compound  space group  theory  compression modulus [GPa]
Ca$_3$Pt$_4$Si$_2$  #12  SevenNet-0 (machine-learned potential)  78
Zr6CO2  P-31m  r²SCAN  166
YTaGe  #129  PBEsol  116
Ba$_3$Zn$_2$NiO$_6$  #5  HISS  98
ordered Hg$_{0.6}$Zn$_{0.4}$Te  #44  PBEsol  45
Cu$_2$Pt$_3$Ag$_4$  #44  MACE-MPA-0 (machine-learned potential)  129
In2SeS  P2/m  PET-OMAD-S (machine-learned potential)  30
Ti$_3$Rh$_6$Sn$_2$Ge  #71  r²SCAN  204
monoclinic Hg₄Zn₆SeSTe₈  No. 8  Stillinger-Weber (force field)  51
Zr$_2$PdAl  #123  MACE-MPA-0 (machine-learned potential)  115
monoclinic HfTiVTa₂C₅  Pm, #6  MACE-MPA-0 (machine-learned potential)  303
Nb$_2$VMo  #225  PBEsol  208
Sr$_2$Pd$_3$ZnSi$_4$  #115  HSE06  95
K$_2$Li$_4$SbAs  #25  r²SCAN  20
Rh$_4$NiSi$_2$  #166  PET-OMat-S (machine-learned potential)  207
CdHg2S3  Cc  PBEsol  61
HgZnSe2  Pmn21  PET-MAD-S 1.6 (machine-learned potential)  52
ZrGa$_2$Al$_3$  #15  PBEsol  96
Fe$_3$N$_2$  #62  PBEsol  256
SrAu$_4$ZnIn  #119  PET-OMAD-S (machine-learned potential)  93
LiLuTe$_2$  #164  PBEsol  36
BaSr$_2$Te$_2$S  #15  r²SCAN  37
Ba$_2$Cu$_2$Cr$_2$TeS$_5$  #6  SevenNet-0 (machine-learned potential)  54
Hf$_3$CoGa$_3$  #12  PET-OMat-S (machine-learned potential)  127